Computed values

[HSE06 hybrid DFT] BrCl4In3Na2 [C2/m] (remark: doubtful: it includes the strain energy of another functional's geometry): energy of mixing from Na2In3Br5 and Na2In3Cl5 in the C2/m structure = -1.876 meV/atom